MgCaTe₂ [P4/mmm, no. 123] was studied in GGA-PBEsol, where its bulk modulus equals 44 GPa.
Within GGA-PBEsol, Au₂In₃Sb [R3m, no. 160] is found to have a bulk modulus of 76 GPa.